Simulation summary

1. wurtzite ZnO:Be with 4 Be on the Zn sublattice, 16 formula units per cell, single SQS, zero stress, space group P1: r2SCAN+rVV10 (remark: not checked against measurements; the wurtzite cell's phonons weren't tested) min(a, b, c) 3.078 Å, median of the lattice constants a, b and c 3.099 Å, longest unit-cell edge 5.001 Å, volume per f.u. 20.61 Å³, maximum atomic displacement from ideal positions 1.32 Å